transition-state theory on HSE06-D3(BJ)//r2SCAN+rVV10 with a CCSD(T) cluster correction run on a-SiO₂ with a surface fluorine concentration of 4.1 at./nm², etch step (*O)SiF3 + HF(g) + HF(g) → *OH + HF(g) + SiF4(g) (HF breaking the last Si-O back bond, with a second HF as the proton's relay; once the site has reacted with 1 HF), at the Si that starts bonded to F at 1.56, F at 1.57, F at 1.57 and O at 1.61 Å, whose 1.61 Å bond breaks, 1.45 nm² cell (remark: r2SCAN+rVV10 missed its lab check on barriers; one patch of a glass that a learned potential made; one site of one small amorphous model; the surface is metastable, as it has a lower form) finished: common logarithm of the rate coefficient in s⁻¹ for crossing the barrier from the adsorbed state at 25 °C = -4.2, common logarithm of the rate coefficient in s⁻¹ for crossing the barrier from the adsorbed state at 250 °C = 2.3, common logarithm of the rate coefficient in s⁻¹ for crossing the barrier from the adsorbed state at 600 °C = 5.7
transition-state theory on HSE06-D3(BJ)//r2SCAN+rVV10 run on otherwise Cl-covered Si(001)-2×1 with rebonded SB steps, reaction H* + H* → H2(g) (recombinative desorption) at two neighbouring rebonded atoms at a step's foot (Si-H and Si-H), 4.73 nm² cell (remark: r2SCAN+rVV10 missed its lab check on barriers) finished: log₁₀ of the first-order rate constant for barrier crossing at 400 °C, in s⁻¹ = -2.9, log₁₀ of the first-order rate constant for barrier crossing at 600 °C, in s⁻¹ = 1.1, log₁₀ of the first-order rate constant for barrier crossing at 800 °C, in s⁻¹ = 3.5, log₁₀ of the first-order rate constant for barrier crossing at 1000 °C, in s⁻¹ = 5.3